HSE06 predicts that a Ca-for-Al substitution in α-Al2O3 (charge +2, spin 3/2, about C3 symmetry, nucleus: Al with 6 O at 1.85 to 1.97 Å, 1.88 Å from the atom with the most spin, mean of 3 alike) (remark: the ground state is unsure; the isotropic part lacks core polarization) has an isotropic hyperfine parameter a for ²⁷Al of -3.77 MHz and an axial part b of the aluminum-27 hyperfine interaction (A∥ = A_iso + 2b) of 0.27 MHz. HSE06 gives Ca on Al's site next to Hf on Al's site in wurtzite AlN (space group P63mc) (charge -1, spin 1/2, about C1 symmetry, nucleus: Al with 4 N at 1.81 to 1.90 Å, 3.29 Å from the atom with the most spin) (remark: the isotropic part lacks core polarization) an isotropic hyperfine parameter a for ²⁷Al of 34.4 MHz and an axial part b of the aluminum-27 hyperfine interaction (A∥ = A_iso + 2b) of 1.66 MHz.